HSE06 on r²SCAN+rVV10 geometries gives polar orthorhombic (Pca21) Hf0.75Zr0.25O2 with La on 6.25% of the cation sites and compensating vacancies on 1.56% of the O sites (stress-free, one quasi-random Hf23Zr7La2O63 cell, uniform polarization reversal with the polar and spacer layers swapping roles) (remark: not checked against measurements) a switching barrier of 56.3 meV per formula unit.

B2GP-PLYP-D3(BJ)//ωB97X-D3(BJ) predicts that the gas-phase dissociative electron attachment e⁻ + Zn(dmp)2 → Zn(dmp) + dmp⁻ (dmp: 3-dimethylaminopropyl) (remark: not checked against measurements) has a thermochemical threshold energy at 0 K of 3.38 eV.

r²SCAN predicts that Cr at the Σ11 (113)[1-10] STGB in bcc Mo (substituting for Mo 1.5 Å from the boundary plane, one solute atom per 0.99 nm²) (remark: this method missed its lab check) has a segregation energy from a substitutional site in bulk Mo (negative if bound) of -0.36 eV.

HSE06 on r²SCAN+rVV10 geometries gives a CuSbP2Se6 monolayer with the CuInP2S6 prototype structure (uniform polarization reversal at fixed lattice) (remark: not checked against measurements; not at this method's own saddle) a switching barrier of 64.60 meV per 10-atom cell.